Calculated properties

According to ωB97M-V//r2SCAN+rVV10 with a CCSD(T) cluster correction, the etch step (*O)3SiF + HF(g) + HF(g) → (*O)2SiF2 + *OH + HF(g) (HF breaking the Si-O back bond, with a second HF as the proton's relay) on amorphous SiO₂ surface with 4.1 OH nm⁻² (initial bond lengths at one Si site: Si–F 1.59 Å, Si–O 1.60, 1.62, 1.63 Å, cell area 1.45 nm²) (remark: r2SCAN+rVV10 missed its lab check on barriers; a higher saddle may lie on the way; one patch of a glass that a learned potential made; one site of one small amorphous model; the reference surface relaxed to a lower form; the surface is metastable, as it has a lower form) has an activation energy from the adsorbed state of 1.29 eV, a transition-state energy relative to the separated reactants of 0.24 eV and an Ea,rev (from the adsorbed products) of 1.68 eV.

At the r2SCAN+rVV10 level, the etch step (*Si)2(*SiH)SiCl + Cl(g) → (*Si)(*SiH)SiCl2 + *Si• (Cl• breaking the Si-Si back bond) on Si(100)-(2×1), with one H on each dimer atom (1.18 nm² cell) (remark: this method missed its lab check on barriers; no saddle was found; semilocal DFT tends to lower or remove radicals' barriers) shows a ΔE‡ relative to the initial state of 0.00 eV.

According to HSE06-D3(BJ)//r2SCAN+rVV10 with a ωB97M-V cluster correction, the etch step (*Ge)2(*GeH)Ge(OH) + H2O(g) + H2O(g) → (*Ge)2Ge(OH)2 + *GeH2 + H2O(g) (H2O breaking the Ge-Ge dimer bond, with a second H2O as the proton's relay) on (2×1) Ge(100) with one hydrogen atom chemisorbed on each atom of the surface dimers (lateral cell size: 1.28 nm²) (remark: r2SCAN+rVV10 missed its lab check on barriers) has an activation energy from the adsorbed state of 1.33 eV, a transition-state energy relative to the separated reactants of 0.46 eV and a reverse barrier height measured from the adsorbed product state of 1.06 eV.